Relaxed structures from a DFT study of gaseous GaCl2(iPr-amd); name: dichloro(N,N'-diisopropylacetamidinato)gallium

They can include metastable forms and fragments. An ion may have rearranged or come apart. Learned potentials proposed many of the starting structures.

The neutral form of GaCl2(iPr-amd) (8 C, 2 Cl, 1 Ga, 17 H and 2 N atoms, singlet), relaxed in ωB97X-D3(BJ):
30
pbc="F F F"
Ga 0.357 -0.069 -1.806
Cl -0.75 1.018 -3.292
Cl 1.954 -1.295 -2.562
C 2.9 1.018 1.041
C 1.694 1.771 0.475
C 2.105 2.765 -0.608
N 0.732 0.849 -0.108
C -0.125 0.06 0.531
C -0.421 0.106 2.001
N -0.687 -0.8 -0.312
C -1.802 -1.69 -0.036
C -3.136 -0.966 -0.235
C -1.679 -2.907 -0.951
H 3.637 1.716 1.468
H 3.388 0.436 0.243
H 2.595 0.315 1.834
H 1.203 2.333 1.291
H 1.226 3.291 -1.01
H 2.813 3.508 -0.212
H 2.597 2.235 -1.441
H 0.071 0.957 2.486
H -1.505 0.177 2.168
H -0.069 -0.823 2.474
H -1.731 -2.035 1.011
H -3.216 -0.604 -1.273
H -3.222 -0.095 0.432
H -3.985 -1.639 -0.034
H -0.717 -3.417 -0.799
H -2.494 -3.623 -0.767
H -1.735 -2.593 -2.007

The cation of GaCl2(iPr-amd) (8 C, 2 Cl, 1 Ga, 17 H and 2 N atoms, charge +1, doublet), relaxed in ωB97X-D3(BJ):
30
pbc="F F F"
Ga 0.37 -0.069 -1.888
Cl -0.78 1.163 -3.147
Cl 1.899 -1.407 -2.438
C 2.918 0.985 0.997
C 1.695 1.759 0.474
C 2.05 2.752 -0.627
N 0.761 0.787 -0.07
C -0.138 0.062 0.6
C -0.434 0.105 2.061
N -0.726 -0.744 -0.294
C -1.807 -1.678 -0.037
C -3.126 -0.938 -0.325
C -1.613 -2.897 -0.936
H 3.65 1.705 1.391
H 3.391 0.417 0.182
H 2.646 0.29 1.804
H 1.205 2.279 1.315
H 1.155 3.259 -1.015
H 2.737 3.515 -0.234
H 2.558 2.239 -1.461
H 0.07 0.947 2.55
H -1.517 0.188 2.229
H -0.088 -0.83 2.532
H -1.775 -1.973 1.025
H -3.159 -0.601 -1.372
H -3.258 -0.065 0.331
H -3.963 -1.631 -0.153
H -0.646 -3.386 -0.749
H -2.413 -3.626 -0.747
H -1.662 -2.607 -1.999

The anion of GaCl2(iPr-amd) (8 C, 2 Cl, 1 Ga, 17 H and 2 N atoms, charge -1, doublet), relaxed in ωB97X-D3(BJ):
30
pbc="F F F"
Ga 1.325 -0.821 -1.513
Cl 0.163 0.254 -3.163
Cl 3.574 -0.316 -2.001
C 2.969 1.166 1.304
C 1.66 1.547 0.603
C 1.892 2.572 -0.512
N 0.998 0.369 0.073
C -0.194 -0.085 0.483
C -0.965 0.601 1.593
N -0.61 -1.14 -0.16
C -1.928 -1.719 -0.05
C -2.947 -0.907 -0.862
C -1.858 -3.162 -0.554
H 3.476 2.059 1.711
H 3.643 0.672 0.589
H 2.772 0.467 2.134
H 1.006 2.023 1.355
H 0.938 2.839 -0.992
H 2.362 3.488 -0.112
H 2.548 2.148 -1.287
H -0.34 0.71 2.492
H -1.274 1.609 1.275
H -1.865 0.034 1.862
H -2.27 -1.753 1.007
H -2.595 -0.818 -1.902
H -3.047 0.114 -0.461
H -3.944 -1.383 -0.853
H -1.129 -3.74 0.036
H -2.842 -3.658 -0.492
H -1.519 -3.172 -1.602

The neutral form of GaCl(iPr-amd) (8 C, 1 Cl, 1 Ga, 17 H and 2 N atoms, doublet), relaxed in ωB97X-D3(BJ):
29
pbc="F F F"
Ga 1.714 0.47 -1.04
Cl 3.258 -0.1 0.423
C 0.467 3.594 0.198
C -0.263 2.363 0.733
C 0.057 2.122 2.211
N 0.122 1.22 -0.075
C -0.533 0.074 -0.204
C -1.882 -0.205 0.396
N 0.165 -0.8 -0.918
C -0.168 -2.192 -1.166
C 0.592 -2.651 -2.408
C 0.172 -3.061 0.05
H 0.194 4.494 0.77
H 1.557 3.452 0.284
H 0.225 3.763 -0.862
H -1.35 2.537 0.626
H -0.493 1.252 2.601
H 1.134 1.923 2.333
H -0.212 2.998 2.822
H -2.438 -0.934 -0.206
H -1.754 -0.624 1.406
H -2.472 0.717 0.484
H -1.25 -2.277 -1.375
H 0.358 -3.7 -2.648
H 1.678 -2.574 -2.238
H 0.335 -2.026 -3.277
H 1.243 -2.969 0.288
H -0.398 -2.745 0.937
H -0.058 -4.121 -0.145

The cation of GaCl(iPr-amd) (8 C, 1 Cl, 1 Ga, 17 H and 2 N atoms, charge +1, singlet), relaxed in ωB97X-D3(BJ):
29
pbc="F F F"
Ga 1.462 0.43 -1.004
Cl 3.138 0.912 -2.1
C -1.097 3.131 0.231
C -0.141 2.261 1.045
C 1.14 2.998 1.419
N 0.228 1.056 0.293
C -0.421 -0.114 0.233
C -1.62 -0.453 1.05
N 0.178 -0.925 -0.647
C -0.118 -2.329 -0.954
C 0.479 -2.642 -2.322
C 0.419 -3.249 0.141
H -1.393 4.02 0.808
H -0.61 3.476 -0.696
H -2.012 2.585 -0.044
H -0.641 1.929 1.971
H 1.805 2.363 2.023
H 1.682 3.315 0.511
H 0.911 3.903 1.999
H -2.082 -1.39 0.723
H -1.315 -0.555 2.104
H -2.357 0.36 0.994
H -1.214 -2.431 -1.019
H 0.261 -3.68 -2.61
H 1.576 -2.526 -2.302
H 0.066 -1.979 -3.099
H 1.515 -3.161 0.217
H -0.017 -3.009 1.123
H 0.178 -4.298 -0.088

The anion of GaCl(iPr-amd) (8 C, 1 Cl, 1 Ga, 17 H and 2 N atoms, charge -1, singlet), relaxed in ωB97X-D3(BJ):
29
pbc="F F F"
Ga -0.411 0.206 2.295
Cl 0.414 2.506 1.63
C 2.73 -1.958 -0.18
C 2.29 -0.636 0.465
C 2.987 -0.429 1.811
N 0.857 -0.614 0.682
C 0.008 -0.115 -0.205
C 0.444 0.415 -1.556
N -1.23 0.009 0.253
C -2.262 0.724 -0.47
C -3.178 1.411 0.545
C -3.063 -0.226 -1.373
H 2.236 -2.11 -1.154
H 2.443 -2.801 0.471
H 3.823 -1.99 -0.338
H 2.611 0.196 -0.193
H 2.699 0.545 2.235
H 2.681 -1.216 2.519
H 4.086 -0.461 1.702
H 0.731 1.472 -1.416
H -0.366 0.37 -2.295
H 1.31 -0.131 -1.951
H -1.83 1.524 -1.104
H -3.616 0.662 1.224
H -3.998 1.953 0.041
H -2.597 2.124 1.15
H -2.41 -0.72 -2.111
H -3.861 0.309 -1.919
H -3.526 -1.017 -0.759
